First-principles data

We ran r2SCAN-D4/SMD//B3LYP-D4 on the aqueous cleavage of the Si-N bond of Si(OH)3-N(SiH3)2 (a cluster model of silicon nitride) by water (helped by acetic acid) (3 further explicit waters, etchant at 1 mol/L, associative path) (remark: this method missed its lab check; the change with temperature is unreliable; ωB97M-V's Si-N barriers are far below those from measured etch rates) and found that its log10 of the Eyring rate per bond in s⁻¹ (80 °C, 1 mol/L of etchant) is 0.4. When a Ga atom (bonded to 5 O at 1.85 to 2.14 Å; 3.0 Å from the defect's centre; 6.2 Å into the amorphous In3GaZn2O8 from the interface) at an O vacancy (charge +2; 6.8 Å into the amorphous In3GaZn2O8 from the interface) in a stack of bilayer of a-Al2O3 on top of a-In3GaZn2O8 is calculated with r2SCAN ΔSCF on HSE06 geometries (remark: atoms' shifts narrowly missed their lab check; one small model of the interface; includes a wider rearrangement of the stack; an unsure alignment), the core-level Ga 2p binding-energy shift (relative to the same atom without the defect) is 0.03 eV. When the aqueous cleavage of the Si-O bond of SiF3-OSi(OH)3 (a cluster model of SiO2) by acid hydrolysis with H3O⁺ (2 further explicit waters, etchant at 1 mol/L, associative path) is calculated with ωB97M-V/SMD//B3LYP-D4 (remark: this method missed its lab check; in ωB97M-V/SMD it lies below a neighboring minimum, so is no barrier from that side; probably too high, as the hydronium must stay beside the bond), the Gibbs energy of the third transition state relative to the separated reactants (H transfer, 25 °C) is 54.2 kJ/mol and the Gibbs energy of the fourth transition state relative to the separated reactants (H transfer, 25 °C) is 58.6 kJ/mol. We ran r2SCAN on a Ga atom (bonded to 6 O; to 4 O without the defect; 3.91 Å from the defect) at an O vacancy (charge +2; the missing O was bonded to 3 Ga; nearest metals Ga at 1.6 Å, Ga at 2.5 Å, Ga at 2.7 Å, Ga at 3.2 Å and Ga at 3.3 Å) in amorphous Ga2O3 (remark: not checked against measurements; a learned potential made the glass; without the cell's charged background, about 0.2 eV higher per unit of positive charge; with the core hole its sign may differ) and found that its initial-state Ga 1s binding-energy shift (relative to its element's mean in the defect-free film) is 0.10 eV and its initial-state Ga 1s binding-energy shift (relative to the same atom without the defect) is 0.19 eV. We ran rev-vdW-DF2 on a single Zr adatom on bare wurtzite ZnO(10-10) (remark: the same calculation in r2SCAN+rVV10 missed its lab check on metal adatoms; the adatom is metastable, as it's lower once it enters or rearranges the surface) and found that its adsorption energy from the free atom (negative if bound) is -5.830 eV. When the reaction H2O* → OH* + H* on Mo(321) precovered with 10.8 F per nm² (1.11 nm² cell) is calculated with rev-vdW-DF2 (remark: this method missed its lab check on clean surfaces' barriers; the barrier may be too high, as the path starts above the reactants' lowest state; the layer rearranges into a higher form than its reference, and a lower one may exist; it binds differently on the clean surface), the energy of the transition state less that on the clean surface, both relative to the gas is 0.80 eV. We ran harmonic transition-state theory on optB88-vdW//rev-vdW-DF2 on the reaction Ti(Cp)* → Ti* + (Cp)* on Si/Ti-terminated Ti5Si3(0001) (remark: the same calculation in rev-vdW-DF2 missed its lab check on barriers) and found that its log10 of the forward rate constant in s⁻¹ (200 °C) is -1.4, its log10 of the forward rate constant in s⁻¹ (300 °C) is 1.1 and its log10 of the forward rate constant in s⁻¹ (400 °C) is 2.8. We ran r2SCAN ΔSCF on r2SCAN+rVV10 geometries on an N atom (bonded to 2 C, and to La of the surface) of intact adsorbed pyridine on hydroxylated hexagonal La2O3(0001), with 10.0 OH per nm² (coverage 0.83 per nm²) (remark: its lab check passed, but had no case like this; one of several forms of this termination; the surface is metastable, as it has a lower form; a little less sure, as it converged slowly) and found that its core-level N 1s binding energy (from the vacuum level of the adsorbate-free surface, calibrated to one measured line) is 403.72 eV. We ran r2SCAN on a Zn atom (bonded to 4 O; 3.78 Å from the defect) at an O vacancy (charge +2; the missing O was bonded to 1 Ga and 2 Zn; nearest metals Ga at 2.4 Å, Zn at 2.7 Å, Zn at 2.7 Å, Zn at 2.7 Å and Zn at 2.8 Å) in Ga-Zn-O in the amorphous phase (Ga:Zn at. ratio 1:5) (remark: not checked against measurements; a learned potential made the glass; without the cell's charged background, about 0.2 eV higher per unit of positive charge; with the core hole its sign may differ) and found that its initial-state Zn 1s binding-energy shift (relative to its element's mean in the defect-free film) is -0.20 eV and its initial-state Zn 1s binding-energy shift (relative to the same atom without the defect) is -0.23 eV. When a B–Be defect pair (BN–BeB) in hexagonal BN (at the measured lattice, charge 0, spin 1/2, about Cs symmetry, nucleus: N with 3 B at 1.41 to 1.46 Å, 2.66 Å from the atom with the most spin, mean of 2 alike) is calculated with DD-PBE0 on HSE06 geometries, the isotropic ¹⁴N hyperfine coupling a is 0.85 MHz, the axial ¹⁴N hyperfine coupling b (A∥ = a + 2b) is 1.62 MHz and the net spin on the atom (in its Voronoi cell) is 0.029 electrons. When a single oxygen vacancy near the interface between (100)-oriented orthorhombic Hf0.5Zr0.5O2 and the amorphous Al2O3 beneath it (5.1 Å into the amorphous Al2O3 from interface 1, total charge 0, reaction: the O vacancy + H2 → 2 H on its cations) is calculated with r2SCAN (remark: one path at one site in one model; may include a change elsewhere in the stack; only H's modes are counted, with one too many at the saddle; not checked against measurements), the zero-point correction to the forward barrier (with hydrogen) is -0.073 eV, the zero-point correction to the forward barrier (with deuterium) is -0.051 eV, the zero-point correction to the reverse barrier (with hydrogen) is -0.052 eV, the zero-point correction to the reverse barrier (with deuterium) is -0.037 eV, the zero-point correction to the reaction energy (with hydrogen) is -0.021 eV and the zero-point correction to the reaction energy (with deuterium) is -0.015 eV. When titanium-doped wurtzite Zn0.67Mg0.33O (4.17% of the cation sites) with 4.17% compensating cation vacancies (zero external stress, single Zn28Mg16Ti2O48 SQS cell, concerted ferroelectric switching via layered hexagonal geometry) is calculated with HSE06 on r2SCAN+rVV10 geometries, the calculated band gap (at the transition state) is 3.60 eV. When the band of the O-H stretch of hydrogen-bonded OH bonded to Si (one mode per cell) at the reacting site before the step O-Ru(C5H5)* + H2O → O-Ru(OH)* + CpH (earlier: RuCp2 binds at O-H and loses Cp as CpH) on hydroxylated α-cristobalite SiO2(101) (single silanols, 4.9 OH/nm²) (lateral cell size 1.6 nm²) is calculated with r2SCAN+rVV10, the mean length of the stretching bonds is 0.977 Å, the Cartesian force constant between the bond's two atoms (along the bond) is 43.5 eV/Å² and the hydrogen-bond length from H to O is 2.10 Å. When Ru on Cd's site in zinc-blende CdTe (F-43m) (net spin 1 μB at charge +1 and 2 μB at charge 0, in a metastable form at charge 0) is calculated with HSE06, the transition level above valence band (+1/0) is 0.57 eV and the transition level below conduction band (+1/0) is 0.94 eV. We ran rev-vdW-DF2 on a bilayer of GaSe-type GaInSe2 (Se-In-Ga-Se from the bottom) on GaSe-type GaInSe2 (Se-Ga-In-Se from the bottom) sliding from AbbA BccB to AbbA CaaC stacking (atomic planes listed from the bottom, A/B/C for anions and a/b/c for cations) (remark: not checked against measurements; sensitive to the choice of valence shells) and found that its interlayer binding energy is 16.00 meV/Å², its sliding barrier is 15.86 meV per unit cell, its sliding barrier per area is 1.201 meV/Å² and its peak interlayer shear stress is 269 MPa. When an ordered monolayer of the alcohol C10H5F17O (R-OH → RO* + ½ H2, R = 1H,1H,2H,2H-perfluorodecyl) on bare Ru(0001) (2.65 molecules per nm², 1 per cell) is calculated with rev-vdW-DF2, the number of gauche bonds in the tails is 0 per cell, the mean number of bonds to the surface is 3 per molecule and the mean bond length from the molecule's O to the surface's Ru is 2.18 Å. When the reaction SiHSi* → SiH* + Si* on Rh(100) is calculated with non-spin-polarized r2SCAN+rVV10//rev-vdW-DF2 in VASP (remark: the same calculation in rev-vdW-DF2 missed its lab check; these minima needn't be the lowest), the forward barrier from the local minimum just before the transition state is 1.149 eV and the reverse barrier from the local minimum just after the transition state is 1.284 eV. We ran r2SCAN+rVV10 on the etch step (*N)2(*NH)SiH + HCl(g) → (*N)2(*NH)SiCl + H2(g) (HCl replacing H) on (0001) β-Si3N4 bearing 6.0 Si-H bonds and 6.0 NH groups per nm² (periodic slab with a lateral area of 1.50 nm²) (remark: not checked against measurements) and found that its adsorption energy before reaction (negative if bound) is -0.35 eV, its reaction energy (from the separated reactants to the separated products) is -0.98 eV, its reaction energy (from the separated reactants to the adsorbed products, before desorption) is -1.04 eV and its desorption energy of the gaseous product is 0.06 eV. We ran PBE0-D3(BJ)/SMD//B3LYP-D4 on the Si–H bond of SiH(GeH3)2–H, a SiGe cluster model, cleaved by acid hydrolysis with H3O⁺ in water (reactants plus 3 explicit H2O, etchant conc. 1 M, direct non-adduct route) (remark: this method missed its lab check; the change with temperature is unreliable; probably too high, as the hydronium must stay beside the bond) and found that its log10 of the Eyring rate per bond in s⁻¹ (80 °C, 1 mol/L of etchant) is -7.7 and its log10 of the Eyring rate per bond in s⁻¹ (160 °C, 1 mol/L of etchant) is -5.5. When the Σ3 (112)[1-10] symmetric tilt CSL boundary in CsCl-type RhAl with Rh substituted by Zr (Rh substitutional site, 1.4 Å off the boundary plane, 1 solute/0.87 nm²) is calculated with r2SCAN (remark: not checked against measurements), the segregation energy from a substitutional site in bulk RhAl (negative if bound) is -1.26 eV. When B on Al's site at the Al core of the 30° Shockley partial in Al1 As1 (F-43m, #216) (Burgers vector 1/6⟨112⟩, line along ⟨110⟩, glide plane (111), core structure: glide set, with its core atoms paired along the line, one defect per 16.1 Å of line) is calculated with HSE06 on r2SCAN geometries (remark: not checked against measurements), the most stable charge state (at the core, Fermi level at mid-gap) is 0.00 e and the most stable charge state (in the bulk, Fermi level at mid-gap) is 0.00 e. We ran rev-vdW-DF2//r2SCAN+rVV10 on the reaction AlMe2(OiPr) → AlMe(OiPr)* + Me* (dissociative adsorption) on bare TiN(100) surface (1.16 nm² slab cell) (remark: r2SCAN+rVV10 missed its lab check on barriers; its electronic state is in doubt) and found that its activation barrier (from the adsorbed state) is 1.90 eV, its transition-state energy (relative to the separated reactants) is -0.54 eV and its reverse barrier is 0.01 eV. We ran r2SCAN on r2SCAN+rVV10 geometries on a Cl atom (in Cl2Hf; bonded to Hf; one of 2 alike) of the adsorbed product of the step O-H* + O-HfCl3* → (O)2HfCl2* + HCl (earlier: HfCl4 binds at O-H and loses Cl as HCl) on hydroxyl-covered (0001) face of alpha-Al2O3 bearing 15.3 bridged OH groups per square nanometre (coverage 0.73 × 10¹⁴ cm⁻²) (remark: the product may have lower forms) and found that its Bader charge of Cl (ground state) is -0.72 e, its Bader charge of Cl (with the core hole, counting its charge) is 0.06 e, its adsorbate's gain of Bader electrons with the core hole (which overstates the charge transfer) is 0.23 and its range of the initial-state Cl 2p3/2 shifts over the like atoms (highest less lowest) is 0.24 eV. We ran DD-r2SCAN on N on O's site next to N on O's site in monoclinic HfO2 (P21/c) (on the O site with 3 Hf neighbours at a mean 2.08 Å and the O site with 3 Hf neighbours at a mean 2.08 Å, net spin 0 μB at charge 0 and 1 μB at charge -1, in a metastable form at charge -1) (remark: it has rearranged away from the named sites; one charge is never the lowest (negative U)) and found that its mass-weighted displacement ΔQ between the charge states (0/-1) is 3.90 amu^½ Å and its largest displacement of an atom between the charge states (0/-1) is 0.30 Å. We ran HSE06 on a Si dangling bond (backed by two Si and one Ge) with N in place of the Si near the interface of SiO2 on Si0.5Ge0.5(001) strained to Si (located in Si0.5Ge0.5, interface 2 at a distance of 0.8 Å) (remark: one site in one model) and found that its net spin moment (charge state -1) is 1 μB, its length of the N atom's shortest bond, to Si (charge state -1) is 1.795 Å, its intrinsic atomic orbital (IAO) charge of the N atom (charge state -1) is -0.97 e and its largest Hirshfeld spin of one atom, on Si (charge state -1) is 0.14 μB. We ran r2SCAN with semicore states on the 42 In atoms in amorphous In-Ga-Zn-O (In:Ga:Zn = 3:1:1) (defect-free, melt-quenched sample 7) (remark: such values missed their lab check, which had only other elements; a learned potential made the glass) and found that its mean size of the quadrupole coupling C_Q of ¹¹⁵In (over all) is 230 MHz, its mean size of the quadrupole coupling C_Q of ¹¹⁵In (over the 16 bonded to 5 O) is 274 MHz and its mean size of the quadrupole coupling C_Q of ¹¹⁵In (over the 24 bonded to 6 O) is 199 MHz. When one S atom on isolated single-layer graphene with a 6-atom vacancy of one ring is calculated with rev-vdW-DF2 on r2SCAN+rVV10 geometries (remark: barely checked against measurements), the binding energy (at its deepest site, against the free atom, positive if bound) is 7.71 eV and the energy relative to an adatom on the pristine sheet (at its deepest site) is -6.87 eV. We ran r2SCAN on HSE06 geometries on an O–Ti defect pair (OC–TiSi) in 4H-SiC (4H polytype, charge +1, spin 1/2, on the hexagonal site of C and the quasi-cubic site of Si, about Cs symmetry, nucleus: O with 3 Si at 1.90 to 1.92 Å and 1 Ti at 2.13 Å, part of the defect, 2.13 Å from the atom with the most spin) (remark: in a test radical the isotropic part was over 25% off the all-electron value) and found that its isotropic ¹⁷O hyperfine coupling a is -7.85 MHz and its axial ¹⁷O hyperfine coupling b (A∥ = a + 2b) is -2.85 MHz. We ran DD-PBE0 on HSE06 geometries on a N–Zn defect pair (NO–ZnSn) in rutile SnO2 (charge -2, spin 1/2, about C2v symmetry, nucleus: Sn with 6 O at 2.02 to 2.07 Å, 4.72 Å from the atom with the most spin) and found that its net spin on the atom (in its Voronoi cell) is -0.001 electrons. When an N atom (bonded to O, and to 3 Al of the surface) of intact adsorbed NO on adsorbate-free Al (111) facet (coverage 0.91 × 10¹⁴ cm⁻²) is calculated with r2SCAN ΔSCF on r2SCAN+rVV10 geometries (remark: not checked against measurements; at best metastable, as a reacted form is lower), the core-level N 1s binding-energy shift (relative to N bonded to 3 H in gaseous NH3, after adding the adsorbate-free surface's work function) is -3.95 eV, the initial-state part of the N 1s shift (relative to N bonded to 3 H in gaseous NH3, after adding the adsorbate-free surface's work function) is 1.29 eV and the final-state (screening) part of the N 1s shift (relative to N bonded to 3 H in gaseous NH3, after adding the adsorbate-free surface's work function) is -5.24 eV. We ran r2SCAN on a Ga atom (bonded to 4 O; 3.24 Å from the defect) at interstitial H (charge -1; as H on metal; nearest metals Zn at 1.6 Å, Zn at 2.0 Å, Zn at 2.4 Å, Ga at 2.5 Å and Ga at 2.9 Å) in Ga-Zn-O in the amorphous phase (Ga:Zn at. ratio 1:2) (remark: not checked against measurements; a learned potential made the glass; usually not the lowest form at this charge; includes a lasting rearrangement of the glass; without the cell's charged background, about 0.2 eV higher per unit of positive charge; with the core hole its sign may differ) and found that its initial-state Ga 1s binding-energy shift (relative to its element's mean in the defect-free film) is -0.07 eV and its initial-state Ga 1s binding-energy shift (relative to the same atom without the defect) is -0.36 eV. When an In atom (with a share of the trapped electrons; neighbours O at 2.10, 2.12, 2.15 and 2.24 Å; nearest metal Ga at 2.62 Å; 5.06 Å from the defect) at interstitial H (charge -1; as a hydroxyl; nearest metals In at 2.5 Å, Ga at 2.6 Å, Ga at 2.6 Å, In at 3.0 Å and Ga at 3.2 Å) in In-Ga-O in the amorphous phase (In:Ga at. ratio 1:5) is calculated with r2SCAN ΔSCF (remark: not checked against measurements; a learned potential made the glass; metals trap two of the electrons, and in HSE06 such forms are almost never as stable as charge +1; without the cell's charged background, about 0.2 eV higher per unit of positive charge), the core-level In 3d binding-energy shift (relative to its element's mean in the defect-free film) is -0.61 eV.